First-principles data

crystal; symmetry; functional; result
BaCu2O4Pd; P4/mmm; r2SCAN; formation energy per atom -1.19 eV atom⁻¹
CsSnTe3Tl; Cmcm; PBE; "mass per unit volume 5.11 g/cm3; E_compound − E_competing phases 36 meV/atom; cohesive energy 2.65 eV atom⁻¹; electronic density of states at the Fermi level N(EF) 0.24 per eV per atom"